compound, space group, system, measured, theory, remark, theoretical band gap [eV]
TiSi, Cmmm, +1% uniaxial strain along [001], "unstrained TiSi (Pnma): band gap = 0 eV (metallic, no gap)", r2SCAN, -, 0.00
Na2MnF6, P-31m, spins alternating (11-20) planes, -, r2SCANh, -, 4.82
ordered Cd₀.₈₇₅Hg₀.₁₂₅S₀.₈₇₅Se₀.₁₂₅, "R3m, no. 160", +1% [0001] uniaxial strain, -, HSE06, -, 1.08
O, P42/mnm, at 1.5 GPa, -, r2SCAN, -, 1.74
Ir₃La₄Si, "Pmm2, no. 25", at 3 gigapascals, -, r2SCAN, -, 0.00
InGaZnO₄ (IGZO), "R3m, no. 160", -, InGaZnO4 (R-3m): band gap = 3.5 eV (single crystal), HSE06, -, 3.01
BCaN₃Sr₂, "P4/mmm, no. 123", -, -, rSCAN, -, 1.21
NiPt, "Amm2, no. 38", "+1% strain along [001], no Poisson relaxation", "unstrained Pt0.5Ni0.5 (alloy, disordered fcc, Fm-3m): band gap = 0 eV (a metal, no gap)", MS2, -, 0.00
La2Cu2O5, Pbam, "+1.6% biaxial strain in the (100) plane, other dimensions held", -, r2SCAN, -, 0.00
C3S8, P-1, at 1 GPa, -, HISS, -, 2.39
CrPTe3, C2/m, +2% biaxial strain in the (001) plane, -, HSE06, -, 0.00
Ag₆AlZr, "P4/mmm, no. 123", -, -, r2SCAN+SOC, -, 0.00
Fe₄MnNi₃, "Pmmm, no. 47", -, -, HSE06, doubtful: it relaxed to a cell whose proportions differ from the given one's by over 8%, 0.00
ordered W₀.₇₅Mo₀.₂₅SeTe, "Pm, no. 6", (001) plane strained biaxially by -3%, -, r2SCAN+rVV10, -, 0.00
InO₃Ru, "Pnma, no. 62", using the YRuO₃ cell parameters, -, r2SCAN, -, 0.00
C2P4O4Se3, C2/c, -, -, r2SCAN+D4, -, 0.81